{"compound": "lanthanum indium silver sulfide (La4InAgS8)", "space_group": "F-43m", "method": "DFT-LDA", "remark": "doubtful: it includes the strain energy of another functional's geometry", "formation energy from the elements [eV/atom]": -1.60}